DFT results

## calcium indium germanide Ca<sub>3</sub>In<sub>4</sub>Ge<sub>2</sub> in P31m, #157, lead dopant on an indium site (Pb<sub>In</sub>) (12-fold site), 1/12 substitution
HSE06 results
remark: doubtful: it includes the strain energy of another functional's geometry
substitution energy: 0.38 eV

## NaTl3Br4 in Cmmm, Te substituting for Br (next to 2 Na and 4 Tl), 12.5% Te
HSE06 results
remark: doubtful
calculated widest gap near the Fermi level: 1.748 eV
net spin moment of the cell: 0.000 μB
largest spin moment on one atom: 0.000 μB

## thallium manganese aluminum fluoride TlMnAlF<sub>6</sub> in P312, #149, chlorine dopant on a fluorine site (Cl<sub>F</sub>), 1/18 substitution
r²SCAN+rVV10 results
substitution energy: 2.14 eV

## Ni-Ag-In compound Ni<sub>2</sub>AgIn<sub>2</sub>, film with its surfaces parallel to the (11-20) planes, thickness t ≈ 9 Å
BEEF-vdW results
density of states within about 0.2 eV of the Fermi level: 0.621 states/eV per atom

## lithium thallium manganese bromide Li<sub>2</sub>TlMnBr<sub>6</sub> in P-1, #2, neutral bromine vacancy (V<sub>Br</sub>) (site 3 of 3), calculated in a cell of 30 atoms
r2SCAN results
calculated widest gap near the Fermi level: 1.644 eV
calculated gap between filled and empty levels: 0.000 eV

## NaBaSrO<sub>6</sub>At in F-43m, #216
r2SCAN results
electron effective mass: 0.47 m_e

## Pd-Ni-Zn-In compound PdNiZnIn in F-43m, #216, (110) slab, 6.5 Å thick
PBEsol results
surface energy: 1.20 J/m2

## Ca4Pd2N in I4/mmm
HSE06 results
density of states within about 0.4 eV of the Fermi level: 0.375 states/eV per atom

## InTeI in C2/m, Se substituting for I, 1 in 12
r²SCANh results
calculated gap between filled and empty levels: 1.058 eV
net spin moment of the cell: 1 μB
largest spin moment on one atom: 0.510 μB

## Pd-Ni-Cu compound PdNi<sub>4</sub>Cu<sub>4</sub> in I4/mmm, #139, (001) slab, 5.3 Å thick
HSE06 results
work function: 4.31 eV

## La-Ni compound La<sub>2</sub>Ni in C2/m, #12, (110) slab, 10.5 Å thick
BLYP results
remark: doubtful: it includes the strain energy of another functional's geometry
surface energy: 0.71 J/m2

## Ga7P3AsSb3 in P1, neutral Ga vacancy (site 2 of 7), 42-atom cell
HSE06 results
remark: doubtful
net spin moment of the cell: 1 μB

## calcium zinc phosphide CaZnP in C2/m, #12, (110) slab, 11.2 Å thick
HSEsol results
calculated band gap: 0.00 eV

## Hf-Ru-Co compound Hf<sub>5</sub>Ru<sub>4</sub>Co in P4/mmm, #123, (101) slab, 12.5 Å thick
PBEsol results
work function: 3.69 eV

## La-Y-Sc compound LaY<sub>2</sub>Sc<sub>2</sub> in P4/mbm, #127
PBEsol results
elastic constant C33: 63.91 GPa
elastic constant C44: 30.81 GPa
Poisson's ratio (Hill average): 0.270
longitudinal speed of sound in a polycrystal: 3.930 km/s
transverse speed of sound in a polycrystal: 2.206 km/s
elastic Debye temperature: 236.8 K

## indium gallium aluminum antimonide In<sub>2</sub>GaAl<sub>3</sub>Sb<sub>6</sub> in P-4m2, #115, neutral antimony vacancy (V<sub>Sb</sub>) (site 1 of 3), 24-atom supercell, referenced to the pure elements
PBEsol results
formation energy: 2.44 eV